First-principles data

According to r2SCAN+rVV10, the band of the Si-O stretch of O bonded to Hf and Si (mixed with the Si-O stretch of OH bonded to Si; one mode per cell) at the reacting site after the step O-Hf(OMe)3* → O-HfH(OMe)2* + H2C=O (earlier: Hf(OMe)4 monomer binds at O-H and loses OMe as MeOH) on hydroxylated α-cristobalite SiO2(101) (single silanols, 4.9 OH/nm²) (supercell cross-section 1.6 nm²) (remark: such values missed their lab check in r2SCAN+rVV10; the product may have lower forms) has a vibrational frequency in the harmonic approximation of 1012 1/cm and a ν̃_harm with H replaced by ²H of 1014 1/cm.